Calculated properties

adsorbed atomic Cl on Al/Ni-terminated, (110)-oriented NiAl predosed with O to a coverage of 10.7 × 10¹⁴ atoms/cm², 0.94 nm² cell; rev-vdW-DF2 (remark: the surface itself rearranges); total net Bader charge summed over the adsorbate atoms -0.63 e; work-function difference between the surface with and without the adsorbate 0.06 eV; highest adsorbate normal-mode frequency (harmonic approximation) 210 cm-1
adsorbed cyclo[C(CH(CH₃)₂)CH₂CH₂CH(CH₃)CHCH] on the Ru(10-15) surface; rev-vdW-DF2; total net Bader charge summed over the adsorbate atoms -0.27 e; ΔΦ (after minus before adsorption) at one adsorbate per 1.69 nm² -0.64 eV; highest adsorbate normal-mode frequency (harmonic approximation) 3025 cm-1
CH2CHCHC adsorbed on Si-terminated Mo3Si(110); rev-vdW-DF2; total net Bader charge summed over the adsorbate atoms -1.74 e; ΔΦ (after minus before adsorption) at one adsorbate per 1.35 nm² -0.27 eV; highest adsorbate normal-mode frequency (harmonic approximation) 3058 cm-1
SiHCl3 adsorbed on hydroxylated α-Al2O3(0001), with 15.3 bridging OH per nm², coverage 0.73 per nm², intact; r2SCAN+rVV10; q_ads (Bader, net) 0.01 e; vacuum level shift upon adsorption 0.21 eV
Hf(NEtMe)4 adsorbed on amorphous SiO2 with 4.1 Si-CH3 per nm², coverage 0.69 per nm², intact; r2SCAN+rVV10 (remark: one small patch, and a learned potential made the glass); q_ads (Bader, net) 0.03 e; vacuum level shift upon adsorption 0.10 eV
Si(OEt)4 adsorbed on amorphous HfO2 with 6.7 OH per nm², coverage 0.84 per nm², intact; r2SCAN+rVV10 (remark: one small patch, and a learned potential made the glass; a bond of the surface opens); q_ads (Bader, net) 0.05 e; vacuum level shift upon adsorption -0.39 eV
Ti(NMe2)4 adsorbed on fluorinated monoclinic ZrO2(-111), with 18.0 F per nm², coverage 0.75 per nm², intact; r2SCAN+rVV10 (remark: the surface is metastable, as it has a lower form; a bond of the surface opens); q_ads (Bader, net) 0.32 e; vacuum level shift upon adsorption -1.78 eV
single Mo adatom on Mo(110) with Si preadsorbed at 14.3 × 10¹⁴ atoms/cm², 1.12 nm² cell; rev-vdW-DF2 (remark: the surface itself rearranges); total net Bader charge summed over the adsorbate atoms 0.16 e; work-function difference between the surface with and without the adsorbate -0.13 eV; highest adsorbate normal-mode frequency (harmonic approximation) 236 cm-1
Me-amd adsorbed on Ru/Si-terminated CsCl-type RuSi(110), Me-amd: N,N'-dimethylacetamidinate; rev-vdW-DF2; total net Bader charge summed over the adsorbate atoms -0.36 e; ΔΦ (after minus before adsorption) at one adsorbate per 0.97 nm² -1.24 eV; highest adsorbate normal-mode frequency (harmonic approximation) 3067 cm-1
SiHOH adsorbed on the Si-terminated (112) surface of tetragonal WSi₂; rev-vdW-DF2; total net Bader charge summed over the adsorbate atoms 0.19 e; ΔΦ (after minus before adsorption) at one adsorbate per 1.24 nm² 0.21 eV; highest adsorbate normal-mode frequency (harmonic approximation) 3600 cm-1
thiophene adsorbed on bare anatase TiO2(101), coverage 0.86 per nm², intact; r2SCAN+rVV10; q_ads (Bader, net) 0.08 e; vacuum level shift upon adsorption -0.41 eV
SiH3(NEt2) adsorbed on TiN(111), with a full layer of NH in the places of the next N, coverage 1.08 per nm², intact; r2SCAN+rVV10 (remark: an idealized termination); q_ads (Bader, net) 0.01 e; ΔΦ_ads -0.06 eV
IrO* on Ir(211); rev-vdW-DF2; total net Bader charge summed over the adsorbate atoms -0.08 e; ΔΦ (after minus before adsorption) at one adsorbate per 1.09 nm² 0.33 eV; highest adsorbate normal-mode frequency (harmonic approximation) 909 cm-1
TiCl₄ on GaAs(100)(2×2) terminated by As dimers carrying one H per dimer, coverage 0.78 per nm², intact; r2SCAN+rVV10; q_ads (Bader, net) -0.33 e; vacuum level shift upon adsorption 0.72 eV
Ta(OMe)5 adsorbed on bare Cu(111), coverage 0.67 per nm², intact; r2SCAN+rVV10; q_ads (Bader, net) -0.15 e; ΔΦ_ads -1.31 eV
CCH(O)CHCHCH ring adsorbed on Rh(211); rev-vdW-DF2; total net Bader charge summed over the adsorbate atoms -0.74 e; ΔΦ (after minus before adsorption) at one adsorbate per 1.07 nm² -0.51 eV; highest adsorbate normal-mode frequency (harmonic approximation) 3072 cm-1